Calculated properties

Within r²SCAN, Ca4 In3 Mg1 (space group R-3m) is found to have an ε2^inter(3 eV) of 6.9 and an ε2^inter(5 eV) of 2.9.

Within r²SCAN, Ca2MgNi2 (space group C2/c) is found to have an ε2^inter(0.5 eV) of 69, an ε2^inter(0.75 eV) of 49, an ε2^inter(1 eV) of 32, an ε2^inter(1.25 eV) of 30, an ε2^inter(1.5 eV) of 23 and an ε2^inter(2 eV) of 15.